| Formula | Space group | Case | expt. | Method | Remark | Result |
|---|---|---|---|---|---|---|
| orthorhombic Cd$_{2}$RhTh(001) slab | Cmcm | - | - | DFT (r2SCAN) | - | surface formation energy 1.20 J m⁻² |
| orthorhombic Ti$_{2}$CaO$_{5}$ | Pbam | - | - | r2SCAN+rVV10 | - | G 71 GPa; Young's modulus 183 GPa |
| orthorhombic scandium monosilicide(210) slab | Pnma | - | - | DFT (r2SCAN) | - | surface formation energy 1.28 J m⁻² |
| Y2FeSbO7 | Imma | - | - | r2SCAN+U | - | volume per atom 12.2 Å^3/atom |
| tetragonal Zn$_{5}$SeS$_{4}$ | I-4 | - | - | r2SCAN+rVV10 | - | volume per atom 19.9 Å^3/atom |
| tetragonal Cd$_{2}$TeSe | P-4m2 | - | - | HSE06, on the structure from r2SCAN+rVV10 | - | electronic contribution to the relative permittivity at the HSE06 level 6.63 |
| tetragonal Sc$_{2}$SbTe | P4/mmm | - | - | r2SCAN+rVV10 | - | ΔE$_{f}$ -1.25 eV/atom |
| CaPdIn4 | Pmma | spin-orbit: if heavy | - | r2SCAN with the coupling to phonons | - | electronic heat capacity coefficient calculated with r2SCAN, after any correction for spin-orbit interaction 6.67 mJ/(mol K²) |
| monoclinic Mo$_{2}$Zn$_{3}$O$_{9}$ | P2$_{1}$/m | - | - | perturbation theory (r2SCAN+U) | - | high-frequency dielectric constant used as input to AMSET 3.5 |
| HfTaPt6 | P63/mmc | - | - | DFT (PBEsol) | - | ΔE$_{f}$ -0.89 eV/atom |
| orthorhombic ZnCd$_{2}$S$_{3}$ | Cmc2$_{1}$ | temperature: 600, bands: hse06, carriers: electrons, doping: 19 | - | strained cells' levels (r2SCAN, without spin-orbit coupling) | - | electron deformation potential 4.9 eV |
| rhombohedral Dy$_{9}$B$_{5}$S$_{21}$ | R3 | - | - | HSE06, without spin-orbit coupling | 4f levels left out | computed photodiode E$_{g}$ 2.34 eV |
| monoclinic Ga$_{5}$Fe$_{6}$ | C2/m | - | - | DFT (r2SCAN) | - | imaginary part of the interband dielectric function averaged over 800–2500 nm 36.6; volume-normalized absorption cross-section of a small spherical particle in water, averaged over λ = 700–1350 nm 5.1 μm² per μm³; volume-normalized absorption cross-section of a small spherical particle in water, averaged over λ = 400–700 nm 15.6 μm² per μm³ |
| monoclinic SnAg$_{2}$Te$_{2}$Se | Cc | - | - | hybrid DFT (HSE06) | - | computed smallest direct band-gap energy E$_{g}$,dir 0.31 eV |
| α-ZrSi | Pnma | - | resistivity 49.4 μΩ cm (B27) | phonons alone in r2SCAN, at 300 K | - | r2SCAN electron mean free path at 300 K, including any spin-orbit correction 17.1 nm; intrinsic (phonon-limited) resistivity ρ at 300 K 19.72 μΩ-cm |
| PbSc2Te4 | C2/m | - | - | DFT (r2SCAN) | - | total magnetic moment per atom 0.00 Bohr magnetons per atom |